- SnCs2BrCl3I2 [Fmm2], +1% biaxial strain in the (100) plane: DFT-r2SCAN strain energy 0.327 meV/atom, mean biaxial stress (tension positive) 0.137 GPa